crystal; case; functional; mean Ca–OH bond distance [angstrom]; average Ca–OH₂ bond length [angstrom]; number of H-bonds donated to outer-shell waters; hydrogen-bond number NHB (donor: outer waters, acceptor: solute)
aqueous-phase [Ca(OH)2(H2O)5]; pentagonal bipyramid, spin multiplicity 1; B3LYP-D4/C-PCM with 12 explicit outer waters; 2.383; 2.502; 9; 6